Simulation summary

diffusion Monte Carlo on cohesion (with LDA's fixed nodes, against r2SCAN) gives CaMg2N2 (space group P-3m1, No. 164) a DMC correction to E_coh of -0.11 eV/atom.